DFT results

GaN (wurtzite), Ca content 16.7% and Ge content 16.7% of cation sites, no applied stress, one SQS realization with cell contents Ga₃₂Ca₈Ge₈N₄₈ by r2SCAN+rVV10 (remark: this method missed its lab check) → ε_∞,⊥ 5.63, ε_∞ parallel to c 5.73